Simulation summary

RPBE gives TmNi4Zn (111) in #216 an adsorption energy of whole CO in RPBE of -1.94 eV. RPBE predicts that ScNi3Ru3P4 (10-11) in #187 has an adsorption energy of whole CO in RPBE of -1.70 eV and an energy of CO's fragments side by side in RPBE of -0.71 eV.